Computed values

Rb2TcI6 (Fm-3m) was studied in r²SCAN+rVV10, where its net spin moment equals 0.00 μ_B/atom.
BaPrCuTe3 (Cmcm) was studied in r²SCAN+rVV10 shifted to the HSE06 gap (remark: 4f levels left out), where its computed absorption onset energy minus bandgap equals 0.60 eV, its E_onset (direct absorption, α = 10/μm) equals 2.75 eV, its direct absorption coefficient at 589 nm equals 3.6 per μm and its theoretical maximum power conversion efficiency of a 0.5 μm thick solar cell from direct absorption equals 17.4 %.
Within r2SCAN, Mg8Zn2Sn (C2/m) is found to have a shortest Mg–Zn distance of 2.71 Å and a shortest Mg–Sn distance of 3.00 Å.
Within r²SCAN+rVV10, C10H8CdN2O2S2 (P21/c) is found to have a single-crystal elastic constant C11 of 39.3 GPa, a single-crystal elastic constant C12 of 11.2 GPa, a single-crystal elastic constant C13 of 14.5 GPa, a single-crystal elastic constant C22 of 30.2 GPa, a single-crystal elastic constant C23 of 16.3 GPa and a single-crystal elastic constant C33 of 30.1 GPa.